Crystal & Space group & System & Functional & Remark & Result \\
\hline
Zr$_5$SiSb$_3$ & P6$_3$/mcm & - & r2SCAN+rVV10 & - & surface energy of the most stable facet and termination 0.89 J/m²; work function Φ for the most stable facet and termination 4.27 eV \\
Cu$_3$InO$_6$ & R$\bar{3}$ & - & r²SCAN & - & formation energy from the elements -0.69 eV per atom \\
ScHf$_5$N$_5$ & C2/m & - & r²SCAN & - & surface energy of the most stable facet and termination 1.68 J/m² \\
In5SnSb3Te & C2221 & - & r2SCAN+rVV10 & - & modulus of rigidity (G) 20 GPa; elastic modulus (E) 52 GPa \\
ilmenite-type CdTiO$_3$(01$\bar{1}$2) surface & - & against: CdTe & band alignment (HSE06, as a correction to r2SCAN+rVV10) & - & E$_{CBM}$ − E$_{CBM}$(CdTe) at the HSE06 level 1.48 eV; hole barrier height Φ$_h$ from CdTe (HSE06) 1.59 eV; minimum band offset relative to CdTe (HSE06) 1.48 eV \\
Cd$_2$Zn$_2$TeSe$_3$ & C2 & substitutional As impurity at the Se site & the study of a defect (r2SCAN+rVV10, along one configuration coordinate) & - & Huang-Rhys factor of the defect 7.9; RT width of the acceptor PL band 0.22 eV \\
Sc$_5$SbTe$_4$ & I4/m & - & RPBE & - & hydrogen adsorption energy calculated with the RPBE functional 0.15 eV \\
Cd$_{11}$Pt(CN$_2$)$_{12}$(33$\bar{1}$) surface & C2/m & - & r²SCAN & - & VBM depth below vacuum 4.39 eV \\
Ag$_2$Zn$_2$F$_7$ & Fd$\bar{3}$m & - & r²SCAN & the magnetic order is undecided & magnetic moment 0.09 μ_B/atom \\
BaPdSn$_3$(112) surface & I4mm & - & RPBE & - & oxygen adsorption energy calculated with the RPBE functional 0.21 eV; CO adsorption energy using the revised PBE functional of Hammer, Hansen and Nørskov -0.71 eV; RPBE adsorption energy difference ΔE_O − ΔE_CO 0.92 eV \\
La$_4$Mg$_3$Sn & R$\bar{3}$m & - & r2SCAN+rVV10 & - & elongation of the equilibrium crystal shape 1.04; Wulff shape flatness 1; fraction of the Wulff shape covered by the predominant {hkl} family 38 %; mean surface energy of the equilibrium morphology 0.954 J/m²; 5 nm particle formation energy -0.091 eV per atom; ECS sphericity 0.95 \\
In$_2$(CN$_2$)$_3$ & R$\bar{3}$c & - & HSE06 & - & computed E$_g$ 3.39 eV \\
Ag8Ga7RhO16 & R-3m & - & HSE06 & - & formation energy from the elements -1.21 eV per atom \\
alacranite (As$_8$S$_9$) & - & interstitial O & r2SCAN+rVV10, against HSE06's band edges & - & acceptor CTL w.r.t. VBM 1.92 eV; deepest defect energy level (above the VBM or below the CBM, whichever is closer) 0.47 eV \\
Cd$_3$PCl$_3$(0001) surface & P$\bar{3}$m1 & - & band alignment (HSE06, as a correction to r2SCAN+rVV10) & - & CBM energy above the H⁺/H₂ level at pH 7 (HSE06) -0.34 eV; E(O₂/H₂O) − E$_V$ (HSE06, pH 7) 2.02 eV; limiting overpotential available for splitting neutral water on the most stable crystal face at the HSE06 level -0.34 eV \\
Pd$_5$PbSi(100) surface & P4/mmm & - & r²SCAN & - & specific surface energy 1.43 J/m² \\
Cd2Si(P2O7)2 & C2/c & - & r²SCAN & - & volume 13.0 A^3/atom \\
La3Pd4Ge4 & Immm & - & r²SCAN & - & modulus of rigidity (G) 32 GPa; elastic modulus (E) 86 GPa \\
AgZn$_3$InS$_5$ & P1 & - & HSE06 & - & computed E$_g$ 2.41 eV \\
BaGa$_2$Se$_4$ & Cccm & - & r²SCAN & - & formation energy from the elements -1.28 eV per atom \\
Sr5Al6O14 & Cmc21 & (110) surface & r²SCAN & - & specific surface energy 1.20 J/m² \\
Zr7IrO16 & P1 & - & r²SCAN & - & modulus of rigidity (G) 80 GPa; elastic modulus (E) 200 GPa \\
Na$_{15}$Ge$_4$ & I$\bar{4}$3d & - & r²SCAN & - & computed E$_g$ 0.00 eV \\
AgBiW$_2$O$_8$(11$\bar{1}$) surface & C2/m & - & HSE06, with the vacuum from r2SCAN+rVV10 & - & ionisation potential at the HSE06 level 7.18 eV; depth of the HSE06 conduction band minimum below the vacuum level 3.32 eV \\
TiSn$_7$O$_{16}$ & Immm & interstitial Be & r2SCAN, against HSE06's band edges & - & deepest defect energy level (above the VBM or below the CBM, whichever is closer) 0.80 eV \\
tetragonal WO$_3$(001) surface & P4/nmm & - & r²SCAN & - & VBM depth below vacuum 7.93 eV \\
La$_2$NbO$_5$(102) surface & Pnma & - & r²SCAN & perhaps lowered by a distortion & specific surface energy 0.70 J/m² \\
Hf$_2$Ir(102) surface & Pnma & - & r²SCAN & - & specific surface energy 2.16 J/m² \\
Zn$_3$Al$_2$Te$_6$ & R3 & - & r²SCAN & - & computed E$_g$ 2.08 eV \\
Sc$_3$Pt$_7$Si$_4$(112) surface & C2/m & - & r²SCAN & - & specific surface energy 1.37 J/m² \\
Mg16HfGe8Si7N32 & Cm & - & r2SCANh & - & computed electronic band gap E$_g$ with SOC included 3.87 eV; density 4.14 g/cm^3; formation energy with respect to competing phases 73 meV atom⁻¹ \\
MgGa$_2$SnAs$_4$(102) surface & I$\bar{4}$2m & - & r²SCAN & - & specific surface energy 0.67 J/m² \\